germanium containing 10^18.8 gallium atoms per cm³ as grown in a 10^−2.5 bar hydrogen ambient at 900 °C was studied in r²SCAN (remark: in holes, at the solubility limit), where its log10 of the doping limit in cm⁻³ equals 20.94.

SnS doped to 10^18 cm⁻³ with sodium, grown at 700 °C in 10^−2.5 bar of hydrogen with the anion chemical potential a fraction 1 of the way from the anion-poor to the anion-rich limit, and subsequently annealed at 275 °C was studied in r²SCAN (remark: hydrogen from H2 or its compound with the anion, whichever gives it the lower chemical potential; in holes, at the solubility limit), where its log10 of the doping limit in cm⁻³ equals 20.74.

Within r²SCAN, GaSe:Zn,Sn ([Zn] = 10^17.6 cm⁻³, [Sn] = 10^18.7 cm⁻³) grown at 350 °C with anion share 0.75 (remark: in holes, at the solubility limit) is found to have a log10 of the doping limit in cm⁻³ of 15.97.

MoS2 grown in a hydrogen ambient (10^0 bar, 1100 °C, anion share 0.85) with Nb at a doping level of 10^19 cm⁻³ was studied in r²SCAN (remark: hydrogen from H2 or its compound with the anion, whichever gives it the lower chemical potential; in holes, at the solubility limit), where its log10 of the doping limit in cm⁻³ equals 20.89.